First-principles data

We ran r2SCAN on an O atom (bonded to 1 In and 2 Ga; 2.93 Å from the defect) at an O vacancy holding one H (charge +1; as H on metal; the missing O was bonded to 1 In, 2 Ga and 1 Zn; nearest metals Ga at 1.9 Å, Ga at 2.2 Å, In at 2.3 Å, Zn at 2.5 Å and Ga at 3.0 Å) in InGaZnO$_4$ in a low-density amorphous state at 4.75 g/cm³ (remark: not checked against measurements; a learned potential made the glass; without the cell's charged background, about 0.2 eV higher per unit of positive charge; with the core hole its sign may differ) and found that its initial-state O 1s binding energy relative to the average for oxygen in the defect-free film is -0.04 eV and its initial-state contribution to the O 1s binding energy shift, referenced to the same atom with no defect present is 0.21 eV. We ran r2SCAN + Boltzmann transport with a constant mean free path on cubic perovskite BaNbO3 in Pm-3m (r2SCAN structure) (remark: this method missed its lab check) and found that its apparent carrier concentration from the magnitude of the mean Hall coefficient at 295 K is 1.93 ×10²² cm⁻³ and its μ$_H$/λ at 295 K (mean free path λ in nm) is 2.12 cm²/Vs.